Calculated properties

When iridium-193 Mössbauer spectra of Al3 Ir1 Sr2 (#194) is calculated with r2SCAN, the Ir quadrupole splitting is -1.99 mm/s, the principal EFG component V_zz at the Ir site is -12.9 ×10²¹ V/m² and the η_Q(Ir) is 0.00.

We ran r2SCAN on iridium-193 Mössbauer spectra of Ba1 In4 Ir1 Pd2 (#166) and found that its Ir quadrupole splitting is -0.31 mm/s, its principal EFG component V_zz at the Ir site is -2.02 ×10²¹ V/m² and its η_Q(Ir) is 0.00.

When Ni1 Ru1 Sc6 (#139) is calculated with r2SCAN, the T_Curie is 284 K, the T_MF is 505 K and the Curie-Weiss temperature θ_CW is 492 K.

When InGaO₃(112̄0) deposited on PdSe₂(001) is calculated with r2SCAN+rVV10 with HSE06 band edges (remark: this method missed its lab check), the CBM of the film relative to the substrate is 1.02 eV.

We ran r2SCAN with HSE06 band edges on Nb replacing Zr in cubic barium zirconate (#221) (remark: further charges may be stable) and found that its (0/+1) thermodynamic transition level above the valence band edge is 3.83 eV and its donor ionization energy (0/+1) is 0.85 eV.

We ran HSE06 on Al1 Cs1 F6 Rb1 (#156) and found that its largest sphere-integrated F moment magnitude is 0.19 Bohr magnetons.

Experiment gives TbN (Fm-3m) a formation enthalpy of -332 kJ/mol (rock salt). We ran PBE0 on NaCl-type terbium nitride and found that its formation enthalpy is -1.76 eV atom⁻¹.

When Ba4 Cd1 In1 (#123) is calculated with r2SCAN, the principal EFG component V_zz at the Cd site is 0.84 ×10²¹ V/m² and the η_Q(Cd) is 0.00.

Measurements on SrCu2O2 (I41/amd) find a band gap of 3.3 eV (tetragonal, direct). When SrCu2O2 (I41/amd) (on the r2SCAN structure) is calculated with G0W0 and the Wannier-Mott model, for the lowest exciton, which may be dark or indirect (remark: with the binding by the Wannier–Mott model), the theoretical E_g^opt is 3.15 eV.

When amorphous Ni₅₉Co₂₆Hf₁₅ alloy is calculated with r2SCAN (remark: a learned potential made the glass; the density missed its lab check), the mean coordination by solid-angle shells is 12.250 and the mean bond length by solid-angle shells is 2.57 Å.

When β-indium monoselenide is calculated with HSE06 with spin–orbit coupling, the c-axis Seebeck coefficient α_c (undoped, T = 600 K) is -49 μV K⁻¹ and the c-axis Seebeck coefficient α_c (undoped, T = 900 K) is -37 μV K⁻¹.

When C4 Ta1 Ti3 (#65) is calculated with r2SCAN, the vibrational contribution to the free energy at 600 K is -7 meV per atom.

When AgCr2S4 (C2/m) is calculated with r2SCAN with spin–orbit coupling, the MAE per unit volume is 0.017 MJ/m³ and the E_MAE is 0.0070 meV per magnetic atom.

We ran r2SCAN+rVV10 on gold-197 Mössbauer spectra of Au1 Ba1 La1 Se3 (#63) and found that its Au quadrupole splitting is -1.10 mm/s, its principal EFG component V_zz at the Au site is -9.49 ×10²¹ V/m² and its η_Q(Au) is 0.78.

When Co4 Ir1 (#87) is calculated with r2SCAN, the energy width ΔE of the hyperbolic window is 0.00 eV.

We ran r2SCAN on Fe1 Hf2 Pt1 (#123) and found that its principal EFG component V_zz at the Pt site is -16.7 ×10²¹ V/m² and its η_Q(Pt) is 0.00.